Computed values

Sr2Ca2Bi2S (#139), (100) surface, 5.2 Å slab by BEEF-vdW -> electron affinity (EA) 2.77 eV
nickel phosphorus triselenide (NiPSe3) (#12), nanosheet, 2L by rVV10 (remark: not the ground state) -> total magnetic moment per atom 0.36 μB/atom
K2TlCl3 (#71), (001) surface, 20.0 Å slab by PET-OMAD-S (machine-learned potential) -> surface energy γ 0.25 J m⁻²
Nb3W4Mo4, (100) film, about 14 Å thick (on the ordered crystal's own axes), with Al for the outermost W by HISS -> average DOS within approximately ±0.2 eV of the Fermi level 0.590 states/eV per atom
ZrPdAg (#129), Nb-on-Zr substitution, substituted fraction x = 1/8 by HSE -> average DOS within approximately ±0.4 eV of the Fermi level 0.375 states/eV per atom
Y2OsNiSi4 (Pm) by r²SCAN -> cell length a 4.062 Å, unit cell dimension b 4.004 Å, length of lattice vector c 8.641 Å, calculated density 6.554 g/cm^3, mean NN distance 2.487 Å, average distance from Si to its 3 nearest neighbors 2.363 Å
Fr3FeF6 (#225), (110) surface, 13.5 Å slab by r²SCAN -> maximum atom-resolved spin moment 4.171 μB
TiNb2Ru6Al3 (#71), (001) surface, 6.5 Å slab by GGA-PBEsol -> workfunction 4.64 eV
magnesium hafnate (MgHfO3) (#148), (10-11) surface, 13.1 Å slab by GGA-PBEsol -> electron affinity (EA) 2.55 eV
CoAgAl (I4mm), (100) surface, 8.7 Å film by EV93 -> workfunction 3.63 eV
Y5TiN6 (C2/m) by PET-MAD-S 1.6 (machine-learned potential) -> volume 13.8 Å³/atom
HfTaMn2 (Fm-3m) by HSE -> average DOS within approximately ±0.4 eV of the Fermi level 0.544 states/eV per atom, electron spin polarization in an energy window around E_F -60.15 %, maximum atom-resolved spin moment 0.640 μB
Nb8Ni (#139), (110) surface, 20.3 Å slab by GGA-PBEsol -> workfunction 4.73 eV
VNi7 (#225), W-on-vanadium substitution, substituted fraction x = 1/4 by r²SCAN (remark: doubtful) -> average DOS within approximately ±0.4 eV of the Fermi level 1.067 states/eV per atom, electron spin polarization in an energy window around E_F -57.14 %, total spin magnetic moment of the cell 8.63 μB, maximum atom-resolved spin moment 0.969 μB
SiN (Pnnm) by vdW-DF2 -> volume 13.1 Å³/atom
Zr8N2O (#12), neutral Zr monovacancy (12-fold site), vs. pure elements, 33 atoms/cell by r²SCAN -> formation enthalpy 2.83 eV
Sr2PdNi3Sn4 (P-4m2), neutral Ni-on-Sn antisite (site 3 of 3), 30-atom cell by HSE03 -> average DOS within approximately ±0.4 eV of the Fermi level 0.478 states/eV per atom
H2MnOCl2 (Pnma), (100) surface, 13.3 Å film by PBEsol+U -> ionisation energy 6.18 eV
TlSn2Br5 (#69), In-on-Sn substitution, substituted fraction x = 1/8 by LDA (remark: doubtful: it includes the strain energy of another functional's geometry) -> energy of substitution 0.79 eV
ilmenite-type nickel titanium trioxide, (11-20) surface, 10.0 Å slab by r²SCAN (remark: not the ground state) -> ionisation energy 6.52 eV
In3AsSSe2 (Pmn21) by BEEF-vdW -> calculated minimum direct band gap 0.240 eV
Pd2PtSn2 (#36) by GGA-PBEsol -> θ_D^el 229.2 K
SnGe5Se3Te3 (#8), neutral Ge monovacancy (site 1 of 5), vs. pure elements, 36 atoms/cell by LDA -> formation enthalpy 0.49 eV
Ba6PtS5 (#12) by HSE06+SOC -> calculated largest gap near E_F 3.320 eV, calculated gap between the highest occupied and lowest unoccupied levels 3.320 eV